formula & symmetry & system & theory & remark & result & lab value \\
\hline
Fe3Pt2Ni & C2/m & at 6 GPa & r2SCAN meta-GGA & - & magnetization M 1.73 Bohr magnetons per atom & - \\
Hf2SSe3 & P3m1 & - & PET-OMat-S+D3(BJ) (machine-learned potential) & without LO-TO splitting & highest Γ-point phonon frequency 303 cm^-1 & - \\
Nb-Co compound NbCo2 & P6_3/mmc & biaxially strained by -4.5% in the (10-10) plane, cell otherwise fixed & HSE06 hybrid DFT & - & density of electronic states g(E) within roughly 0.4 eV on either side of the Fermi level 0.457 states/eV per atom; spin polarization ratio near the Fermi energy 0.93 %; largest single-site spin moment (m_max) 2.072 μB & - \\
Cu2C2N2TeSe & P3m1 & - & r2SCAN50 & - & onset of the high-absorption region (α ≥ 10/μm) 5.900 eV; optical reflectivity at a wavelength of 589 nm 10.07 %; n(589 nm) 1.930; extinction coefficient at 589 nm 0.000; n(193 nm) 2.792; extinction coefficient at 193 nm 0.409 & - \\
Al4Bi3Sb & I4mm & - & HSE06 hybrid DFT & doubtful: it relaxed to a cell whose proportions differ from the given one's by over 8%; without LO-TO splitting & highest Γ-point phonon frequency 335 cm^-1 & - \\
In2B2PSb3 & P-4m2 & - & N12 & - & lowest zone-center optical phonon frequency (negative if imaginary) 27.30 cm^-1 & - \\
copper gold aluminum selenide (CuAuAl2Se4) & I-4 & at a pressure of 1 GPa & HSEsol & - & calculated energy band gap 1.73 eV & - \\
ZrPt2S6 & C2/m & - & TASK & - & calculated smallest valence-to-conduction band gap at the same k-point 1.700 eV & - \\
Hf3CoNi2Si3 & P3m1 & +1.5% uniaxial strain along [0001] & r2SCAN meta-GGA & - & density of electronic states g(E) within roughly 0.2 eV on either side of the Fermi level 0.566 states/eV per atom; strain energy Es 1.734 meV atom⁻¹; uniaxial stress σ (positive in tension) 2.219 GPa & - \\
C22H19NOSe & P1 & at a pressure of 3 GPa & HISS & - & calculated smallest valence-to-conduction band gap at the same k-point 3.393 eV & - \\
SeO2 & Pmc2_1 & at a pressure of 2 GPa & HSE06+D3 & - & calculated smallest valence-to-conduction band gap at the same k-point 5.594 eV & - \\
Co-Ni-Cu compound CoNiCu & P3m1 & at a pressure of 4 GPa & PBEsol+DMFT & - & calculated energy band gap 0.00 eV & - \\
lithium hafnium zirconium nitride (Li2HfZr3N6) & Cm & at a pressure of 4 GPa & DFT-LDA & - & calculated energy band gap 1.72 eV & - \\
Rh & R-3m & - & r2SCAN meta-GGA & - & unit-cell parameter a 2.694 Å; unit-cell edge length c 19.77 Å; D_calc 12.38 g cm⁻³; average nearest-neighbour interatomic distance 2.681 Å; minimum distance from Rh to its nearest neighbors 2.681 Å; maximum distance from Rh to its first-shell neighbors 2.711 Å & Rh (cubic, Fm-3m): density = 12.4 g/cm³ \\
barium chromium oxide (BaCr2O5) & Pmmn & +3% [001] uniaxial strain & GGA-PBEsol & - & magnetization M 0.00 Bohr magnetons per atom & - \\
Co-Ag-Cu compound Co2Ag2Cu & R3m & - & EAM (force field) & - & bulk modulus K 142 GPa & - \\